Simulation summary

r2SCAN+rVV10 predicts that VB(010)/WC(10-10) has a work of interfacial separation of 7.05 J m-2, a smallest cross-interface atomic separation of 2.12 angstrom and an interfacial contact potential of -1.11 eV.